Simulation summary

## Sc2TlInSe4 in No. 10
PET-MAD-S 1.6 (machine-learned potential) results
volume: 26 Å³/atom

## C6H12N2O8 in No. 2, 4 GPa
rVV10 results
remark: doubtful
hole mass (harmonic mean over directions): 4.103 m_e

## HfTaS2Se2 in C2/m, -2.25% biaxial strain in the (100) plane, other dimensions held
DFT (LDA) results
density of states within about 0.2 eV of the Fermi level: 0.337 states/eV per atom

## Sr3MgO4 in No. 221
DFT-HSE06 results
remark: doubtful
theoretical band gap: 3.5 eV

## LiGa2PSe2 in I-4m2
PET-OMAD-S (machine-learned potential) results
bulk modulus: 48 GPa

## Hf3Ti5C4S2O2 in Pm
PBEsol+DMFT results
largest lasting moment of a d shell in the paramagnet: 0.113 μB
largest instantaneous moment of a d shell: 1.554 μB
mass enhancement of the quasiparticles: 1.145

## Ti2CoPd in No. 123
DFT (LDA) results
remark: doubtful: it includes the strain energy of another functional's geometry
energy of formation: -0.5 eV/atom

## InAl4N2As3 in R3m, on the lattice of InGa4N2As3
DFT-r2SCAN results
mean distance to the nearest neighbour: 2.220 Å
mean distance from the Al site to its first shell of neighbours: 2.313 Å

## Ga4As3N in No. 221
LAK results
energy of formation: 0.4 eV/atom

## In2PSb in No. 115
vdW-DF3-opt2 results
energy of formation: 0.1 eV/atom

## NiOF3 in C2/m
rVV10 results
largest spin moment on one atom: 1.894 μB

## Al2SbAsS6Se2 in No. 1
DFT-r2SCAN results
theoretical band gap: 1.8 eV